SO<sub>2</sub> (Aea2, orthorhombic) (uniaxial strain ε = -1% along [010]) was studied in HSE06+D3, where its theoretical energy gap equals 4.53 eV.
PdRuF<sub>6</sub> (palladium ruthenium fluoride) (P312, trigonal) was studied in HSE, where its theoretical energy gap equals 0.00 eV.